formula; symmetry; system; functional; result
Ac3GeS2; #51; -; DFT (r2SCAN); V/N 30.8 Å3/atom
PbCoFe2; #63; -; DFT (r2SCAN); B0 94 GPa
Ru36YLa11Si23C; #38; -; DFT (r2SCAN); V/N 16.5 Å3/atom
Sn7RhGa15PbO40; #1; -; r2SCANh; "computed Eg^SOC 2.03 eV; mass per unit volume 6.10 g/cm3; energy above the lowest-energy combination of other phases 101 meV/atom"
MgYO; #64; V(Mg)^{0} defect, Mg-rich; DFT (r2SCAN); defect formation energy 0.58 eV
Mg6AlO8; Fm-3m; -; DFT (r2SCAN); "mass per unit volume 3.43 g/cm3; energy above the lowest-energy combination of other phases 111 meV/atom; cohesive energy (E_coh) 5.27 eV atom⁻¹; N(EF) 0.39 per eV per atom"
IrPd2Al2Pb; P4/mmm; -; DFT (r2SCAN); net spin moment 0.00 μ_B/atom
(010)-oriented Ga2Ru5Hf2 surface; #63; -; DFT (r2SCAN); surface energy σ 2.23 J m-2
Al2PbO4; #1; -; hybrid DFT (HSE06); "computed lowest direct bandgap 5.06 eV; computed Eg^SOC 4.68 eV"
TlAgMgHgS4; I-4; (101) surface; DFT (r2SCAN); surface energy σ 0.45 J m-2
(11-20)-oriented WB2 surface; #166; -; DFT (r2SCAN); surface energy σ 3.50 J m-2
KBaFe3Co3; Amm2; -; DFT (r2SCAN); V/N 23.2 Å3/atom